Computed values

Within PBEsol, ordered Mg0.125Cd0.875S [P3m1] is found to have a reciprocal of the direction-averaged inverse hole effective mass of 0.386 m_0, a Hill shear modulus of 17.29 GPa, an isotropic Young's modulus in the Voigt–Reuss–Hill (VRH) scheme of 47.38 GPa, an elastic modulus C11 of 85.09 GPa and an elastic modulus C12 of 51.74 GPa. Within AK13, HfCu2MgTe4 [I-42m] is found to have a reciprocal of the direction-averaged inverse hole effective mass of 1.099 m_0.